DFT results

Pt2Mo-type VNi2 (Immm), -0.8% biaxial strain in the (010) plane / PBEsol+DMFT / long-time d-shell moment in the paramagnet (maximum over sites) 0.214 μB / largest equal-time local magnetic moment of any d shell 1.897 μB / quasiparticle mass enhancement factor m*/m_b 1.393
Ti2Cu2Si2AsP (P4mm) / r2SCAN-L / DOS within ~0.2 eV of E_F 0.274 states/eV per atom
Na2AgAuSe2 (P-6m2) / LDA / volume per atom 21.3 Å³ per atom
W2V2Ge3Si5 (P4mm) / HSE06 / DOS within ~0.4 eV of E_F 0.256 states/eV per atom
BaY2O4 (Fd-3m) / OFR2 / hole effective mass (harmonic mean over directions) 1.439 m0
CsLi2TeCl (I4mm) / LDA (remark: doubtful) / electron band mass 0.40 m0
SbAlPAs (R3m) / r2SCAN+D3(BJ)-ATM / DOS within ~0.2 eV of E_F 0.351 states/eV per atom
ScAlN2 (P3m1) / DD-PBE0 / calculated smallest direct gap 4.507 eV
CaHe2SnF6 (Fm-3m) / PET-MAD-S 1.6 (machine-learned potential) / volume per atom 15.3 Å³ per atom
In3NAsSb (P3m1) / MS2 / DOS within ~0.2 eV of E_F 0.167 states/eV per atom
Pd2Ni3Sn2 (R-3m) / PBEsol / DOS within ~0.2 eV of E_F 0.592 states/eV per atom / single-crystal elastic constant C11 261.7 GPa / single-crystal elastic constant C12 154.4 GPa / single-crystal elastic constant C13 109.1 GPa / single-crystal elastic constant C33 236.8 GPa / single-crystal elastic constant C44 9.11 GPa
Ta2RuRh (Fm-3m) / RPA@r2SCAN / heat of formation -0.26 eV atom⁻¹
Cs2NaInI4 (P2/m), +2% biaxial strain in the (001) plane / LDA / E(ε) − E(0) 1.518 meV per atom / mean biaxial stress (tension positive) 0.276 GPa
WPt3 (I4/mmm) / rMS-RPBEl / heat of formation -0.29 eV atom⁻¹
Co2Ni4Pt3 (C2/m) / r2SCAN+rVV10 / magnetization M 0.86 μ_B/atom
CdHgSTe (Pmm2), -0.8% biaxial strain in the (001) plane / PBEsol / volume per atom 29.2 Å³ per atom